First-principles data

## tetragonal Pd4CuGaAs (P4/mmm), neutral He interstitial defect (He_i), 28-atom supercell
DFT-PBEsol results
density of states within about 0.4 eV of the Fermi energy: 0.381 states/eV per atom

## orthorhombic Ba2AgO3 (Immm), Cl-on-O substitution (ClO) (next to 2 Ag), 1 of 15 replaced
HSE03 results
remark: doubtful: the cells may differ in a second way, such as a distortion that only some of them made, so their differences needn't come from the stated change
density of states within about 0.4 eV of the Fermi energy: 0.001 states/eV per atom

## tetragonal U2Co2Al (P4/mbm), Fe-on-Co substitution (FeCo), 1 of 12 replaced
hybrid DFT (HSE06) results
density of states within about 0.4 eV of the Fermi energy: 0.799 states/eV per atom

## trigonal Co7Ni2Cu (P3m1), Ru-on-Co substitution (RuCo) (site 4 of 7), 14.3% Ru substitution
hybrid DFT (HSE06) results
density of states within about 0.4 eV of the Fermi energy: 0.359 states/eV per atom
spin polarisation in the vicinity of the Fermi level: -28.37 %
total magnetization of the cell: 14.83 μB
maximum local spin moment: 2.192 μB